Computed values

Within PBE, Zn$_2$SeS [#115] (ε$_{biax}$ = +1% in the (001) plane) is found to have a lowest optical phonon at the zone centre (negative if imaginary) of 70.46 cm⁻¹.
Within PET-OMat-S (machine-learned potential), ilmenite zinc metastannate (ε$_{biax}$ = +2% in the (0001) plane) is found to have a lowest optical phonon at the zone centre (negative if imaginary) of 96.78 cm⁻¹.
CuAlTi2O6 [R3] (-2.25% biaxial strain in the (0001) plane, other dimensions held) was studied in PBEsol, where its lowest optical phonon at the zone centre (negative if imaginary) equals 113.2 cm⁻¹.
Within SevenNet-0 (machine-learned potential), In$_3$Ga$_2$N$_2$As$_3$ [#160] is found to have a lowest optical phonon at the zone centre (negative if imaginary) of 21.66 cm⁻¹.
Within optB88-vdW, WS$_3$ (tungsten trisulfide) [#221] (ε$_{biax}$ = +1.5% in the (001) plane) (remark: doubtful) is found to have a lowest optical phonon at the zone centre (negative if imaginary) of -67.11 cm⁻¹.
Within MACE-MPA-0 (machine-learned potential), Sc$_2$Hf$_3$C$_4$B [#160] is found to have a lowest optical phonon at the zone centre (negative if imaginary) of 66.64 cm⁻¹.
TaWC2 [P4/mmm] was studied in MACE-MPA-0 (machine-learned potential), where its lowest optical phonon at the zone centre (negative if imaginary) equals 13.85 cm⁻¹.
A sheet of MoTe2 was studied in MS2, where its lowest optical phonon at the zone centre (negative if imaginary) equals 119.5 cm⁻¹.
Pb$_2$SSe [#166] (under 0.5 GPa pressure) was studied in PBEsol, where its lowest optical phonon at the zone centre (negative if imaginary) equals 55.34 cm⁻¹.
Within PET-MAD-S 1.6 (machine-learned potential), InAuCu [Imma] is found to have a lowest optical phonon at the zone centre (negative if imaginary) of -42.01 cm⁻¹.
Within WC, LiAg$_2$Sb [#225] is found to have a lowest optical phonon at the zone centre (negative if imaginary) of 81.10 cm⁻¹.
Mg$_2$Sn (magnesium stannide) [#225] (lattice parameters set to Mg$_2$Pb values) was studied in MACE-MPA-0 (machine-learned potential), where its lowest optical phonon at the zone centre (negative if imaginary) equals 165.5 cm⁻¹.
Within Stillinger-Weber (force field), Hg$_3$STe$_2$ [#119] is found to have a lowest optical phonon at the zone centre (negative if imaginary) of 46.04 cm⁻¹.
Cu2Mn2PAs [P4mm] was studied in PET-OMat-S (machine-learned potential), where its lowest optical phonon at the zone centre (negative if imaginary) equals 82.61 cm⁻¹.
Ag$_3$Co [#44] was studied in MACE-MPA-0 (machine-learned potential), where its lowest optical phonon at the zone centre (negative if imaginary) equals 62.21 cm⁻¹.
SiGe [#51] (under +3.6% shear between [010] and [100]) was studied in MACE-MPA-0 (machine-learned potential), where its lowest optical phonon at the zone centre (negative if imaginary) equals 106.7 cm⁻¹.
beta-sodium disulfide (under 2 GPa pressure) was studied in PBE, where its lowest optical phonon at the zone centre (negative if imaginary) equals 69.74 cm⁻¹, its mean electronic relative permittivity equals 4.248 and its long-wavelength refractive index (mean over directions) equals 2.061.
Bi$_3$Sb [#160] was studied in PET-OMAD-S (machine-learned potential), where its lowest optical phonon at the zone centre (negative if imaginary) equals 49.36 cm⁻¹.
Within PBE+D3(BJ), WMoO$_4$ [#187] is found to have a lowest optical phonon at the zone centre (negative if imaginary) of 24.34 cm⁻¹.
BN [P-6m2] was studied in r2SCAN+rVV10, where its lowest optical phonon at the zone centre (negative if imaginary) equals 56.90 cm⁻¹.
Within PBEsol, BBiO4 [I-4] is found to have a lowest optical phonon at the zone centre (negative if imaginary) of 160.4 cm⁻¹, a mean electronic relative permittivity of 5.667 and a long-wavelength refractive index (mean over directions) of 2.381.
La$_2$WO$_6$ [#121] was studied in PET-OMAD-S (machine-learned potential), where its lowest optical phonon at the zone centre (negative if imaginary) equals -96.46 cm⁻¹.
Within rigid-ion Morse (force field), alpha-quartz germanium dioxide [#154] is found to have a lowest optical phonon at the zone centre (negative if imaginary) of 103.2 cm⁻¹.
Within MACE-MPA-0 (machine-learned potential), HfSnTe4 [P-4m2] (remark: doubtful) is found to have a lowest optical phonon at the zone centre (negative if imaginary) of 21.54 cm⁻¹.
PtS [P42/mmc] (+3% biaxial strain in the (100) plane) was studied in GFN1-xTB (tight binding), where its lowest optical phonon at the zone centre (negative if imaginary) equals 69.58 cm⁻¹.
HP3-silicon disulfide was studied in PBE+D3(BJ), where its lowest optical phonon at the zone centre (negative if imaginary) equals 132.6 cm⁻¹.
Within rVV10, WSn3Te8 [P-6m2] is found to have a lowest optical phonon at the zone centre (negative if imaginary) of -38.18 cm⁻¹.
Within GFN1-xTB (tight binding), Al$_6$P$_2$As$_3$Sb [#8] (+1.6% strain applied along the [001] axis) is found to have a lowest optical phonon at the zone centre (negative if imaginary) of 49.22 cm⁻¹.
HfWSiPd [#47] (lattice parameters set to HfWSiGe values) was studied in PET-OMAD-S (machine-learned potential), where its lowest optical phonon at the zone centre (negative if imaginary) equals 46.57 cm⁻¹.
Within PET-OMat-S (machine-learned potential), CoNiAl [I4mm] is found to have a lowest optical phonon at the zone centre (negative if imaginary) of 202.9 cm⁻¹.
Measurements on unstrained GaN (zinc blende, F-43m) find an electronic permittivity of 5.35 (single crystal, 300 K). Within r²SCAN, zinc-blende GaN [F-43m] (+3% biaxial strain in the (001) plane, other dimensions held) is found to have a lowest optical phonon at the zone centre (negative if imaginary) of 495.0 cm⁻¹ and a mean electronic relative permittivity of 5.846.
A 2D sheet of C (carbon) (+1% in-plane uniaxial strain perpendicular to the shortest lattice vector) was studied in PBEsol, where its lowest optical phonon at the zone centre (negative if imaginary) equals 875.2 cm⁻¹.